DFT results

## rhombohedral Y4Ta3C7 (space group R-3m)
r²SCAN results
remark: the magnetic order is undecided
net magnetic moment μ: 0.04 μB per atom

## orthorhombic Cu2In2O5 (space group Pna2_1)
HSE results
remark: the magnetic order is undecided
net magnetic moment μ: 0.00 μB per atom

## tetragonal CsRu2As2 (space group I4/mmm)
r²SCAN results
net magnetic moment μ: 0.00 μB per atom

## orthorhombic YNi4Si (space group Cmmm)
r²SCAN results
net magnetic moment μ: 0.00 μB per atom

## orthorhombic ScAlTe3 (space group Cmc2_1)
r²SCAN results
net magnetic moment μ: 0.00 μB per atom

## rhombohedral Y3NbO7 (space group R-3m)
r²SCAN results
net magnetic moment μ: 0.00 μB per atom

## monoclinic FeTi2N3 (space group P2_1/m)
r²SCAN results
net magnetic moment μ: 0.00 μB per atom

## orthorhombic Ti4O (space group Pmmm)
r²SCAN results
net magnetic moment μ: 0.00 μB per atom

## tetragonal Y2NiRhSb2 (space group I-42d)
r²SCAN results
net magnetic moment μ: 0.00 μB per atom

## rhombohedral Ag3CrF6 (space group R-3c)
PBE0 results
remark: the magnetic order is undecided
net magnetic moment μ: 0.30 μB per atom

## monoclinic Gd16AgCu15O48 (space group C2/m)
HSE results
remark: the magnetic order is undecided
net magnetic moment μ: 0.00 μB per atom

## Mn8Ge2B3 (space group Pmmn)
r²SCAN results
net magnetic moment μ: 0.00 μB per atom

## K3NbO3(O2) (space group Pnma)
r²SCAN results
net magnetic moment μ: 0.00 μB per atom

## rhombohedral Sc2Ti3O9 (space group R-3c)
HSE results
net magnetic moment μ: 0.00 μB per atom

## monoclinic SbB3O6 (space group Cc)
r²SCAN results
net magnetic moment μ: 0.00 μB per atom

## Sr4As2O (space group P4/nmm)
r²SCAN results
net magnetic moment μ: 0.00 μB per atom

## orthorhombic RbYMnTe3 (space group Cmcm)
r²SCAN+rVV10 results
net magnetic moment μ: 0.00 μB per atom

## monoclinic NaGdCoWO6 (space group P2_1)
HSE results
net magnetic moment μ: 0.00 μB per atom

## tetragonal Sr7PdSn8O24 (space group P4mm)
r²SCANh results
net magnetic moment μ: 0.00 μB per atom

## orthorhombic KCuBeTiSe3S (space group Ama2)
r²SCAN results
net magnetic moment μ: 0.00 μB per atom

## monoclinic SrCaMgGeSiO7 (space group P2_1)
r²SCAN+rVV10 results
net magnetic moment μ: 0.00 μB per atom

## orthorhombic ordered Mg0.25Zn0.75O (space group Pmn2_1)
r²SCAN results
net magnetic moment μ: 0.00 μB per atom

## orthorhombic CaGeO3 perovskite
r²SCAN results
net magnetic moment μ: 0.00 μB per atom

## cubic Cs2LiScCl6 (space group Fm-3m)
r²SCAN+rVV10 results
net magnetic moment μ: 0.00 μB per atom